DFT results

Task: estimate the PET-OMAD-S (machine-learned potential) result for hexagonal diamond Si in P6$_{3}$/mmc (+2.25% shear, axes [11$\bar{2}$0] and [0001]).
Answer: energy difference ΔE with respect to the unstrained lattice 1.321 meV atom⁻¹ and shear stress τ 0.944 GPa